First-principles data

H3O⁺-mediated Si–O bond hydrolysis in SiF3–OSiH3 (SiO2 cluster model) in aqueous solution (4 additional explicit H₂O, etchant at 1 mol L⁻¹, associative reaction path) was studied in ωB97M-V/SMD//B3LYP-D4 (remark: this method missed its lab check; probably too high, as the hydronium must stay beside the bond), where its electronic energy of the product complex relative to the separated reactants equals -18.4 kJ/mol.
Within ωB97M-V/SMD//B3LYP-D4, the aqueous cleavage of the Si-O bond of Si(OH)3-OGe(OH)3 (a cluster model of SiGe's oxide) by HF with H3PO4 (3 further explicit waters, etchant at 1 mol/L, its parts already together, associative path) (remark: this method missed its lab check) is found to have an electronic energy of the product complex relative to the separated reactants of -82.3 kJ/mol.
Within ωB97M-V/SMD//B3LYP-D4, the wet-etch step in which liquid water breaks the Si-C bond of SiF3-CH(SiH3)2 (cluster model for SiC or SiCO) (in neat water with 3 additional explicit waters, associative route) (remark: this method missed its lab check; a structure keeps a stray imaginary mode) is found to have an electronic energy of the product complex relative to the separated reactants of -104.8 kJ/mol.